{"compound": "MoAs (molybdenum monoarsenide)", "space_group": "Cmcm", "method": "r2SCAN+SOC", "mean atomic volume [A^3/atom]": 15.8}